Relaxed structures from a DFT study of these cases:
- N on Si's site with added H near the interface of nitrided SiO2 on Si(001)
- N on Si's site near the interface of nitrided SiO2 on Si(001)

They can include metastable forms and reference structures, such as a clean host or a free molecule. Learned potentials proposed many of the starting structures, and made any amorphous part.

A periodic cell (H6N10O79Si168), relaxed in r2SCAN:
263
Lattice="12.1738 0 0 0 12.1738 0 0.1774 0.0424 29.7856" pbc="T T T"
O 0.744 5.751 0.143
O 4.871 9.829 0.158
O 7.227 2.556 0.317
Si 10.7 11.707 0.325
Si 1.62 0.269 0.37
Si 8.771 3.031 0.555
Si 4.04 5.359 0.563
Si 10.774 7.855 0.581
Si 6.366 10.354 0.602
Si 5.791 1.89 0.685
O 1.295 3.392 0.654
Si 8.492 6.967 0.705
Si 3.425 9.257 0.711
Si 0.071 6.319 1.569
Si 9.799 1.237 1.73
Si 1.42 2.183 1.752
Si 10.941 9.849 1.794
Si 4.86 3.64 1.913
Si 8.609 4.942 1.884
Si 3.759 7.271 1.875
Si 7.35 8.615 1.881
Si 6.105 0.008 2.014
Si 2.424 10.906 1.963
Si 11.65 1.804 3.1
Si 10.556 5.409 3.091
Si 1.843 6.723 3.125
Si 8.036 0.584 3.215
Si 6.744 4.29 3.207
Si 5.566 7.889 3.237
Si 9.164 9.247 3.232
Si 0.597 10.261 3.232
Si 3.087 2.934 3.257
Si 4.245 11.6 3.307
Si 9.851 7.293 4.444
Si 7.381 2.431 4.54
Si 11.054 3.611 4.516
Si 2.43 4.847 4.487
Si 0.035 12.151 4.521
Si 6.148 6.075 4.601
Si 1.251 8.47 4.586
Si 4.908 9.719 4.58
Si 3.703 1.204 4.692
Si 8.575 10.985 4.651
Si 1.834 0.568 5.944
Si 9.212 3.038 5.891
Si 0.658 4.234 5.909
Si 4.272 5.444 5.88
Si 8.023 6.687 5.874
Si 11.599 7.874 5.914
Si 3.089 9.09 5.928
Si 10.426 11.559 5.947
Si 5.58 1.796 5.959
Si 6.736 10.333 5.957
Si 9.797 1.21 7.27
Si 1.246 2.41 7.277
Si 4.922 3.635 7.264
Si 8.603 4.87 7.258
Si 12.214 6.056 7.273
Si 3.691 7.255 7.277
Si 7.387 8.489 7.284
Si 11.01 9.703 7.28
Si 2.471 10.911 7.286
Si 6.133 12.131 7.341
Si 7.994 0.574 8.644
Si 11.602 1.806 8.642
Si 3.094 2.986 8.608
Si 6.757 4.258 8.61
Si 1.866 6.652 8.64
Si 5.532 7.866 8.626
Si 0.656 10.296 8.637
Si 10.404 5.476 8.653
Si 9.209 9.086 8.673
Si 4.282 11.493 8.68
Si 3.676 1.172 9.996
Si 7.374 2.421 9.959
Si 10.99 3.639 9.977
Si 2.505 4.809 9.967
Si 6.17 6.071 10.002
Si 1.239 8.475 10.006
Si 8.58 10.914 10.011
Si 12.217 12.13 9.971
Si 9.829 7.273 10.084
Si 4.854 9.63 10.052
Si 5.542 1.795 11.284
Si 9.173 3.072 11.343
Si 0.669 4.182 11.295
Si 4.334 5.44 11.329
Si 6.713 10.295 11.323
Si 1.855 0.516 11.356
Si 7.967 6.681 11.409
Si 10.424 11.517 11.355
Si 11.679 7.871 11.475
Si 2.996 8.981 11.466
Si 9.825 1.228 12.62
Si 5.033 3.632 12.645
Si 6.074 12.131 12.627
Si 1.304 2.376 12.673
Si 0.335 5.998 12.728
Si 7.247 8.498 12.733
Si 8.633 4.883 12.789
Si 3.419 7.028 12.813
Si 10.996 9.731 12.807
Si 2.384 10.863 12.773
N 1.969 6.103 13.478
Si 7.937 0.648 13.854
Si 3.205 3.025 13.937
Si 11.621 1.835 14.03
Si 4.245 11.524 14.023
Si 10.557 5.465 14.109
Si 5.396 7.912 14.131
Si 9.096 9.161 14.089
Si 6.747 4.287 14.162
Si 0.587 10.38 14.28
Si 2.249 4.961 14.827
H 1.306 7.5 14.975
Si 3.737 1.213 15.332
Si 8.509 11.122 15.311
Si 7.347 2.348 15.356
Si 9.837 7.317 15.364
Si 12.147 0.109 15.543
Si 10.938 3.565 15.48
Si 6.154 6.158 15.533
Si 4.923 9.849 15.533
Si 1.149 8.678 15.845
O 3.148 5.81 15.865
Si 0.806 3.97 16.517
Si 5.707 1.249 16.609
Si 1.853 0.987 16.689
Si 9.283 2.407 16.67
Si 7.966 7.018 16.698
Si 6.595 11.198 16.688
Si 10.079 12.196 16.706
Si 4.21 6.527 16.845
Si 11.301 8.181 16.948
Si 3.278 8.832 16.913
O 7.239 8.509 17.034
H 10.616 9.498 17.041
O 1.484 2.559 17.071
O 0.849 4.996 17.795
O 2.287 0.07 17.995
H 5.52 1.813 17.973
O 8.954 3.228 18.099
O 4.187 5.723 18.257
N 9.949 11.393 18.273
O 0.422 10.518 18.414
N 7.165 10.809 18.368
Si 7.036 9.107 18.546
N 3.064 9.567 18.522
Si 1.967 10.875 18.823
Si 8.412 6.696 18.992
O 5.569 8.711 19.093
Si 8.447 11.686 19.114
Si 11.152 7.506 19.24
Si 11.193 10.612 19.228
O 8.143 1.11 19.309
Si 0.85 5.272 19.395
O 8.137 8.283 19.424
Si 8.336 2.715 19.512
O 7.136 5.84 19.475
O 0.409 6.822 19.646
N 9.938 6.221 19.662
Si 4.097 8.876 19.736
Si 3.77 5.812 19.815
O 6.865 3.311 19.907
O 2.33 5.085 20.025
O 11.877 4.344 20.082
N 10.955 9.049 20.072
O 3.648 7.383 20.213
O 1.979 11.143 20.418
O 11.324 11.723 20.423
Si 6.52 4.782 20.516
Si 10.394 4.79 20.628
O 4.925 5.024 20.643
O 8.736 11.161 20.626
N 9.388 3.311 20.774
O 4.132 9.849 21.033
Si 10.061 11.684 21.442
Si 2.912 10.718 21.667
Si 10.736 9.033 21.807
O 7.337 5.059 21.894
O 9.789 0.909 22.101
O 10.602 5.318 22.168
Si 9.297 2.423 22.297
O 9.449 8.176 22.276
O 3.4 12.094 22.351
O 10.455 10.508 22.452
O 12.059 8.507 22.584
O 2.167 9.785 22.745
O 7.835 2.278 23.029
O 5.827 0.559 23.103
O 10.384 3.02 23.317
Si 7.06 5.66 23.368
Si 11.04 4.481 23.488
O 5.47 5.485 23.478
O 7.412 7.234 23.54
Si 4.29 0.401 23.594
O 0.471 4.388 23.585
Si 0.968 9.149 23.605
Si 8.728 8.175 23.738
Si 6.989 1.265 23.994
O 2.929 5.228 24.013
O 3.869 1.853 24.201
O 8.38 9.666 24.299
O 7.844 4.79 24.488
O 7.927 0.098 24.557
O 1.465 7.947 24.566
O 0.373 10.296 24.565
Si 1.595 4.631 24.709
Si 4.397 5.442 24.653
H 9.62 7.534 24.698
O 4.139 11.447 24.749
O 10.419 5.06 24.862
Si 8.727 11.011 25.15
O 10.287 11.454 25.101
O 6.211 1.994 25.261
Si 4.659 2.506 25.487
O 4.544 6.83 25.466
O 1.889 3.302 25.571
O 4.688 4.128 25.561
Si 9.024 4.658 25.598
Si 11.669 10.932 25.747
O 1.088 5.671 25.812
Si 0.914 7.246 25.92
O 5.37 9.423 25.867
Si 4.359 10.676 26.136
O 9.1 3.166 26.23
O 11.519 7.479 26.191
Si 5.289 7.894 26.438
O 0.361 12.076 26.483
O 2.985 10.013 26.706
O 8.344 10.772 26.701
O 8.752 5.681 26.798
O 6.768 7.39 26.771
N 3.791 2.066 26.932
O 11.286 9.899 26.925
Si 2.299 2.941 27.096
O 1.723 7.771 27.204
O 9.238 8.216 27.262
Si 10.838 8.413 27.316
O 4.862 11.756 27.25
O 10.812 1.509 27.489
Si 8.172 7.02 27.46
Si 9.406 2.284 27.568
H 7.276 1.362 27.744
O 4.322 7.972 27.74
Si 2.883 8.737 27.715
Si 12.252 0.851 27.768
N 8.242 1.064 27.818
O 1.172 2.019 27.758
Si 4.216 0.845 28.061
O 2.33 4.259 28.061
Si 8.439 11.564 28.111
O 9.524 3.323 28.827
O 11.374 8.063 28.787
O 9.861 11.337 28.881
O 2.953 0.394 28.973
O 5.355 1.459 29.028
O 7.95 6.762 29.028
O 7.295 10.876 29.028
H 5.119 5.598 29.181
O 2.57 9.166 29.227
N 0.216 0.093 29.343
Si 2.093 4.689 29.623

A periodic cell (H6N10O79Si168), relaxed in r2SCAN:
263
Lattice="12.1738 0 0 0 12.1738 0 0.1774 0.0424 29.7856" pbc="T T T"
O 0.764 5.747 0.143
O 4.872 9.816 0.169
O 7.226 2.559 0.323
Si 10.7 11.702 0.332
Si 1.619 0.265 0.373
Si 8.772 3.029 0.557
Si 4.051 5.35 0.578
Si 10.776 7.847 0.599
Si 6.367 10.343 0.615
Si 5.79 1.887 0.684
O 1.306 3.388 0.661
Si 8.497 6.967 0.736
Si 3.426 9.247 0.728
Si 0.089 6.314 1.569
Si 9.811 1.238 1.733
Si 1.427 2.179 1.76
Si 10.954 9.848 1.801
Si 4.869 3.631 1.934
Si 8.623 4.938 1.897
Si 3.776 7.264 1.893
Si 7.365 8.624 1.911
Si 6.117 0.007 2.018
Si 2.433 10.907 1.972
Si 11.661 1.807 3.112
Si 10.575 5.409 3.099
Si 1.855 6.723 3.136
Si 8.055 0.586 3.218
Si 6.76 4.294 3.221
Si 0.606 10.265 3.244
Si 3.09 2.925 3.277
Si 5.581 7.891 3.26
Si 9.189 9.259 3.255
Si 4.258 11.602 3.316
Si 7.421 2.44 4.538
Si 11.08 3.618 4.529
Si 2.447 4.85 4.5
Si 9.879 7.298 4.455
Si 0.05 12.156 4.537
Si 6.177 6.081 4.625
Si 1.267 8.476 4.595
Si 4.927 9.727 4.598
Si 3.711 1.194 4.715
Si 8.614 11.007 4.676
Si 5.616 1.809 5.931
Si 9.246 3.049 5.91
Si 0.68 4.245 5.928
Si 4.29 5.457 5.893
Si 8.064 6.69 5.896
Si 11.621 7.883 5.933
Si 3.101 9.098 5.941
Si 1.839 0.549 5.979
Si 6.77 10.342 5.962
Si 10.46 11.593 5.995
Si 4.98 3.641 7.241
Si 9.856 1.262 7.333
Si 1.28 2.419 7.287
Si 8.664 4.879 7.289
Si 0.07 6.071 7.299
Si 3.699 7.271 7.294
Si 7.424 8.498 7.293
Si 11.031 9.712 7.305
Si 2.463 10.883 7.338
Si 6.174 12.164 7.313
Si 8.014 0.609 8.65
Si 3.163 2.976 8.567
Si 6.799 4.278 8.604
Si 5.556 7.889 8.612
Si 4.326 11.532 8.634
Si 11.675 1.88 8.725
Si 10.46 5.497 8.71
Si 1.887 6.656 8.682
Si 9.235 9.108 8.702
Si 0.647 10.233 8.727
Si 2.634 4.795 9.917
Si 3.729 1.184 9.974
Si 7.429 2.464 9.969
Si 6.199 6.096 9.979
Si 4.903 9.697 9.987
Si 8.583 10.947 10.014
Si 0.075 12.137 9.989
Si 11.164 3.754 10.121
Si 9.85 7.296 10.127
Si 1.194 8.382 10.164
Si 1.918 0.503 11.335
Si 5.571 1.842 11.281
Si 9.256 3.129 11.336
Si 4.391 5.481 11.319
Si 6.717 10.331 11.334
Si 10.42 11.566 11.343
Si 0.976 4.225 11.429
Si 7.956 6.726 11.392
Si 3.071 9.07 11.372
Si 11.573 7.792 11.721
Si 9.86 1.277 12.621
Si 6.088 12.181 12.629
Si 1.417 2.323 12.687
Si 5.041 3.664 12.659
Si 8.672 4.938 12.738
Si 3.492 7.192 12.693
Si 7.234 8.527 12.752
Si 10.931 9.79 12.803
Si 2.426 10.874 12.753
N 11.867 6.583 13.043
Si 1.36 5.919 13.124
Si 7.96 0.704 13.842
Si 11.684 1.881 14.001
Si 3.239 3.024 14.008
Si 10.567 5.723 13.968
Si 4.26 11.57 14.027
Si 6.817 4.296 14.097
Si 9.055 9.226 14.12
Si 5.38 7.924 14.151
Si 0.556 10.43 14.192
H 1.418 7.525 14.97
Si 2.337 4.885 15.107
Si 11.066 3.719 15.346
Si 8.509 11.194 15.309
Si 3.765 1.23 15.396
Si 7.4 2.402 15.35
Si 9.712 7.353 15.387
Si 12.181 0.136 15.515
Si 6.068 6.052 15.466
Si 4.923 9.893 15.527
Si 1.037 8.743 15.749
Si 5.756 1.308 16.625
Si 9.386 2.52 16.595
Si 0.853 3.916 16.625
Si 3.984 5.895 16.562
Si 10.117 0.082 16.677
Si 1.855 0.974 16.743
Si 7.835 6.985 16.705
Si 6.598 11.252 16.672
Si 3.125 8.997 16.809
O 3.582 7.431 16.931
Si 11.24 8.174 16.935
O 7.185 8.513 16.997
H 10.584 9.503 17.062
O 1.381 2.476 17.243
O 0.719 4.965 17.871
O 2.289 0.051 18.035
H 5.574 1.858 17.993
O 4.006 5.189 18.049
O 9.071 3.274 18.066
N 9.964 11.438 18.239
N 7.18 10.841 18.33
O 0.399 10.521 18.393
Si 7.021 9.143 18.501
N 3.006 9.564 18.46
Si 1.935 10.856 18.839
Si 8.367 6.729 18.999
O 5.557 8.778 19.043
Si 8.458 11.722 19.07
O 8.167 1.15 19.238
Si 11.128 7.513 19.244
Si 11.177 10.629 19.21
Si 8.382 2.75 19.446
O 8.138 8.333 19.373
Si 0.787 5.261 19.46
O 7.073 5.944 19.547
Si 3.728 5.606 19.605
Si 4.052 8.769 19.601
N 9.895 6.242 19.668
O 0.372 6.824 19.685
O 6.903 3.361 19.767
O 3.68 7.209 19.846
O 2.275 5.012 20.03
N 10.932 9.066 20.058
O 11.827 4.361 20.188
O 1.945 11.068 20.438
O 11.322 11.733 20.41
Si 6.49 4.767 20.472
O 4.883 4.915 20.516
O 8.731 11.204 20.588
Si 10.334 4.824 20.666
N 9.356 3.331 20.771
O 4.007 9.606 20.993
Si 10.053 11.706 21.42
Si 2.89 10.581 21.656
Si 10.695 9.048 21.793
O 7.254 4.976 21.892
O 9.795 0.932 22.079
O 10.503 5.356 22.211
O 9.394 8.202 22.24
Si 9.262 2.43 22.284
O 3.462 11.938 22.315
O 10.424 10.525 22.434
O 11.996 8.497 22.588
O 2.132 9.715 22.775
O 7.801 2.248 23.008
O 5.829 0.491 23.094
O 10.327 3.038 23.32
Si 7.006 5.629 23.352
Si 10.971 4.501 23.513
O 5.409 5.51 23.454
O 7.395 7.197 23.506
Si 4.292 0.31 23.573
O 0.403 4.417 23.613
Si 0.916 9.101 23.62
Si 8.698 8.156 23.714
Si 6.974 1.227 23.98
O 2.87 5.232 24.018
O 3.843 1.767 24.163
O 8.348 9.638 24.306
O 7.776 4.766 24.493
O 7.926 0.08 24.556
Si 4.348 5.42 24.64
O 1.399 7.887 24.571
O 0.351 10.254 24.587
Si 1.547 4.627 24.726
H 9.607 7.512 24.655
O 4.135 11.391 24.758
O 10.349 5.057 24.893
O 10.271 11.421 25.099
O 6.18 1.953 25.236
Si 8.711 10.984 25.151
Si 4.622 2.452 25.442
O 4.649 4.075 25.494
O 4.509 6.78 25.5
O 1.866 3.284 25.561
Si 8.953 4.636 25.611
Si 11.644 10.902 25.76
O 1.063 5.641 25.866
Si 0.868 7.217 25.947
O 5.339 9.378 25.9
O 9.049 3.141 26.235
O 11.471 7.443 26.207
Si 4.344 10.645 26.16
Si 5.243 7.851 26.47
O 0.337 12.047 26.494
O 2.964 10.003 26.74
O 8.334 10.757 26.707
O 8.677 5.643 26.823
O 6.719 7.356 26.821
N 3.772 2.035 26.905
O 11.248 9.872 26.936
Si 2.288 2.921 27.085
O 1.667 7.782 27.219
O 9.197 8.186 27.262
Si 10.796 8.387 27.326
O 4.857 11.738 27.258
O 10.797 1.497 27.483
Si 8.132 6.994 27.49
Si 9.387 2.268 27.571
O 1.155 2.008 27.748
Si 2.843 8.724 27.741
Si 12.237 0.838 27.769
N 8.228 1.046 27.835
H 7.262 1.34 27.752
O 4.267 7.933 27.764
Si 4.21 0.836 28.056
O 2.344 4.231 28.062
Si 8.433 11.547 28.119
O 9.518 3.312 28.825
O 11.338 8.043 28.795
O 9.857 11.329 28.891
O 2.947 0.392 28.972
O 5.341 1.469 29.026
O 7.294 10.851 29.036
O 7.944 6.756 29.064
H 5.141 5.584 29.205
N 0.213 0.09 29.347
O 2.551 9.151 29.258
Si 2.108 4.677 29.622

A periodic cell (H6N10O79Si168, charge +2), relaxed in r2SCAN:
263
Lattice="12.1738 0 0 0 12.1738 0 0.1774 0.0424 29.7856" pbc="T T T"
O 0.766 5.775 0.139
O 4.872 9.843 0.181
O 7.223 2.59 0.318
Si 10.705 11.721 0.335
Si 1.616 0.288 0.363
Si 8.773 3.048 0.551
Si 4.05 5.383 0.557
Si 10.779 7.882 0.593
Si 6.37 10.363 0.614
Si 5.788 1.91 0.665
O 1.305 3.419 0.66
Si 8.5 6.996 0.73
Si 3.424 9.275 0.729
Si 0.094 6.348 1.559
Si 9.806 1.264 1.739
Si 1.426 2.208 1.751
Si 10.96 9.876 1.814
Si 4.87 3.663 1.91
Si 8.628 4.963 1.889
Si 3.777 7.289 1.887
Si 7.368 8.648 1.915
Si 6.119 0.037 2.01
Si 2.433 10.941 1.974
Si 11.658 1.843 3.108
Si 10.578 5.446 3.092
Si 1.857 6.758 3.131
Si 8.044 0.624 3.224
Si 6.756 4.326 3.204
Si 3.096 2.967 3.259
Si 5.579 7.92 3.253
Si 9.187 9.295 3.257
Si 0.61 10.308 3.254
Si 4.26 11.64 3.31
Si 0.053 0.031 4.544
Si 7.4 2.482 4.548
Si 11.078 3.656 4.528
Si 2.449 4.884 4.491
Si 9.884 7.334 4.451
Si 6.175 6.108 4.612
Si 1.274 8.511 4.593
Si 4.929 9.761 4.585
Si 3.719 1.246 4.7
Si 8.61 11.044 4.676
Si 9.237 3.085 5.901
Si 0.683 4.286 5.923
Si 4.292 5.489 5.885
Si 8.06 6.726 5.878
Si 11.626 7.928 5.932
Si 3.109 9.14 5.935
Si 1.853 0.626 5.968
Si 5.593 1.866 5.959
Si 6.762 10.382 5.958
Si 10.455 11.634 5.992
Si 6.174 0.028 7.317
Si 9.841 1.299 7.326
Si 1.281 2.479 7.306
Si 4.935 3.696 7.288
Si 8.649 4.921 7.274
Si 0.073 6.111 7.292
Si 3.715 7.305 7.277
Si 7.437 8.537 7.274
Si 11.048 9.761 7.306
Si 2.489 10.958 7.298
Si 6.793 4.306 8.606
Si 5.571 7.923 8.601
Si 4.318 11.601 8.638
Si 8.01 0.638 8.655
Si 11.659 1.916 8.71
Si 3.109 3.079 8.661
Si 10.449 5.526 8.682
Si 1.898 6.719 8.663
Si 9.242 9.138 8.691
Si 0.688 10.352 8.683
Si 0.081 0.032 10
Si 3.699 1.239 10.002
Si 7.4 2.484 9.973
Si 2.521 4.915 10.042
Si 6.237 6.146 9.979
Si 4.965 9.75 9.96
Si 8.617 10.977 10.013
Si 11.097 3.768 10.087
Si 9.888 7.326 10.099
Si 1.279 8.517 10.056
Si 5.545 1.879 11.294
Si 9.233 3.096 11.332
Si 4.402 5.513 11.349
Si 6.754 10.368 11.337
Si 1.886 0.616 11.383
Si 8.016 6.724 11.41
Si 3.106 9.187 11.37
Si 10.449 11.577 11.358
Si 0.755 4.376 11.52
Si 11.712 7.909 11.547
Si 6.104 0.044 12.621
Si 9.858 1.26 12.641
Si 4.055 7.458 12.579
Si 1.322 2.449 12.743
Si 5.001 3.691 12.695
Si 8.63 4.873 12.736
Si 7.375 8.57 12.73
Si 11.011 9.785 12.788
Si 2.427 10.953 12.777
Si 0.222 6.158 13.075
Si 7.97 0.665 13.862
Si 3.132 3.25 14.027
Si 4.262 11.694 14.008
Si 11.67 1.763 14.066
Si 6.817 4.229 14.091
Si 9.166 9.182 14.138
Si 10.43 5.398 14.154
Si 5.587 8.016 14.242
Si 0.657 10.214 14.228
N 1.414 6.583 14.43
Si 2.255 5.17 15.232
Si 8.494 11.131 15.325
Si 3.736 1.369 15.387
Si 7.416 2.351 15.38
Si 9.763 7.262 15.394
Si 1.162 8.101 15.44
Si 11.012 3.523 15.501
Si 6.182 6.003 15.466
Si 4.904 9.997 15.509
Si 12.2 12.146 15.567
Si 5.73 1.33 16.646
Si 4.122 5.788 16.594
Si 1.855 0.959 16.729
Si 9.358 2.38 16.71
Si 0.828 3.928 16.685
Si 7.913 6.96 16.744
Si 3.115 8.934 16.695
Si 6.574 11.261 16.723
Si 10.097 12.14 16.717
H 10.996 9.414 16.831
Si 11.397 7.983 16.89
O 4.06 7.49 17.038
O 7.208 8.477 17
O 1.421 2.482 17.217
H 4.848 7.765 17.599
H 5.575 1.893 18.013
O 0.669 4.923 17.961
O 2.317 12.182 17.995
O 9.007 3.192 18.129
O 4.034 5.167 18.097
N 9.901 11.28 18.244
N 2.908 9.471 18.36
O 0.365 10.512 18.369
N 7.112 10.793 18.384
Si 6.987 9.093 18.504
Si 1.902 10.826 18.793
O 5.444 8.655 18.856
Si 8.36 6.677 19.044
Si 8.431 11.639 19.123
Si 11.156 10.566 19.223
O 8.163 1.069 19.285
Si 11.149 7.45 19.269
O 8.025 8.267 19.441
Si 8.348 2.673 19.526
O 7.079 5.815 19.494
Si 0.77 5.202 19.552
Si 3.963 8.732 19.562
Si 3.716 5.555 19.669
N 9.893 6.2 19.692
O 0.378 6.77 19.767
O 3.62 7.173 19.835
O 6.863 3.264 19.866
O 2.276 4.938 20.069
N 10.937 9.007 20.056
O 11.812 4.307 20.271
O 1.953 11.025 20.388
O 11.29 11.703 20.388
Si 6.494 4.709 20.516
O 4.887 4.905 20.565
O 8.722 11.124 20.632
Si 10.308 4.775 20.721
N 9.34 3.283 20.815
O 4.019 9.618 20.901
Si 10.051 11.661 21.443
Si 2.9 10.578 21.627
Si 10.724 9.001 21.811
O 7.276 4.997 21.901
O 9.781 0.886 22.098
Si 9.269 2.388 22.337
O 10.458 5.325 22.252
O 9.42 8.168 22.256
O 3.478 11.928 22.277
O 10.473 10.486 22.436
O 12.04 8.466 22.584
O 2.164 9.682 22.731
O 7.804 2.231 23.044
O 5.83 0.475 23.097
O 10.355 2.997 23.347
O 5.414 5.518 23.449
Si 7.011 5.64 23.372
Si 10.969 4.475 23.548
O 7.4 7.206 23.512
Si 4.286 0.303 23.562
O 0.402 4.429 23.608
Si 0.949 9.1 23.617
Si 8.715 8.143 23.732
Si 6.964 1.205 24.003
O 2.875 5.237 24.002
O 3.836 1.761 24.145
O 8.382 9.632 24.307
O 7.777 4.773 24.506
O 0.38 10.282 24.548
O 7.92 0.061 24.571
Si 4.35 5.423 24.636
O 1.431 7.91 24.593
Si 1.554 4.633 24.717
H 9.615 7.486 24.672
O 4.102 11.38 24.736
O 10.351 5.029 24.926
O 10.289 11.432 25.072
O 6.163 1.933 25.247
Si 8.733 10.98 25.157
Si 4.608 2.448 25.433
O 4.65 4.07 25.475
O 4.512 6.777 25.503
O 1.866 3.289 25.55
Si 8.943 4.631 25.637
Si 11.667 10.916 25.732
O 1.079 5.648 25.859
O 5.329 9.384 25.883
Si 0.887 7.222 25.959
Si 4.33 10.647 26.146
O 9.023 3.132 26.245
O 11.488 7.442 26.212
Si 5.245 7.86 26.465
O 0.352 12.057 26.482
O 2.954 10.004 26.734
O 8.37 10.752 26.713
O 8.67 5.642 26.845
O 6.727 7.375 26.808
N 3.76 2.041 26.897
O 11.264 9.879 26.898
Si 2.28 2.931 27.078
O 1.679 7.773 27.24
O 4.845 11.745 27.239
O 9.211 8.188 27.251
Si 10.807 8.402 27.314
O 10.789 1.486 27.471
Si 8.134 7.01 27.487
Si 9.384 2.261 27.575
O 1.145 2.024 27.747
Si 2.849 8.732 27.744
Si 12.237 0.845 27.756
H 7.259 1.331 27.762
O 4.278 7.95 27.767
N 8.226 1.042 27.851
Si 4.207 0.843 28.043
O 2.341 4.244 28.054
Si 8.443 11.544 28.124
O 9.534 3.31 28.825
O 11.344 8.094 28.796
O 9.863 11.328 28.906
O 2.948 0.406 28.972
O 5.343 1.475 29.012
O 7.298 10.847 29.031
O 7.938 6.795 29.066
H 5.146 5.628 29.192
N 0.213 0.106 29.344
O 2.555 9.174 29.26
Si 2.106 4.702 29.607
